Computed values

r2SCAN+SOC predicts that ScRuGa (#189) has a ΔHf of -0.68 eV/atom. LDA gives LaCu4In (#216) (remark: doubtful: it includes the strain energy of another functional's geometry) a ΔHf of -0.20 eV/atom. PET-MAD-S 1.6 (machine-learned potential) predicts that PbGeSe2 (#129) has a ΔHf of -0.38 eV/atom. MACE-MPA-0+D3(BJ) (machine-learned potential) gives Cs2NaIrO6 (Fm-3m) a ΔHf of -1.23 eV/atom. PBEsol gives LiFeF4 (#65) a ΔHf of -2.40 eV/atom. PBEsol predicts that LiTiPtIn (#216) has a ΔHf of -0.68 eV/atom. r2SCAN predicts that Al2CS (#115) has a ΔHf of -0.71 eV/atom. vdW-DF3-opt1 gives CuPdAg4 (Pmmm) a ΔHf of 0.01 eV/atom. PBEsol predicts that TiOsGa2 (#216) has a ΔHf of -0.22 eV/atom. optB86b-vdW predicts that WRe3S6Te2 (#156) (remark: doubtful: it includes the strain energy of another functional's geometry) has a ΔHf of -0.33 eV/atom. r2SCAN predicts that Ba2F2ClBr (#99) has a ΔHf of -3.57 eV/atom. PET-MAD-S 1.6 (machine-learned potential) gives In2AlGaSe6 (#1) a ΔHf of -0.77 eV/atom. PET-MAD-S 1.6 (machine-learned potential) predicts that GaAl2Sb3 (P31m) has a ΔHf of -0.24 eV/atom. LDA predicts that Ga2AlB2P5 (R3m) (remark: doubtful: it includes the strain energy of another functional's geometry) has a ΔHf of -0.22 eV/atom. HSE06 gives TaTiMo10 (#12) a ΔHf of -0.11 eV/atom. r2SCAN predicts that BaLaAl2O6 (#225) has a ΔHf of -3.15 eV/atom. PBEsol gives WHfTaC3 (Imm2) a ΔHf of -0.54 eV/atom. vdW-DF-cx gives Mn2RhB2 (Cmmm) (remark: doubtful: it includes the strain energy of another functional's geometry) a ΔHf of -0.35 eV/atom. r2SCAN+D3(BJ)-ATM predicts that Na7TaO6 (#146) has a ΔHf of -1.99 eV/atom. r2SCAN+D3(BJ) gives In6P2As3Sb (#156) (remark: doubtful: it includes the strain energy of another functional's geometry) a ΔHf of -0.31 eV/atom. RPA@r2SCAN gives HfWSi2C4 (#156) a ΔHf of 0.09 eV/atom. r2SCAN+SOC gives Hf8CuRuRh2 (#139) a ΔHf of -0.48 eV/atom. MS-PBEl gives ScPdZnSn (#216) a ΔHf of -0.62 eV/atom. PBEsol gives TlLiZn3O4 (#8) a ΔHf of -1.33 eV/atom.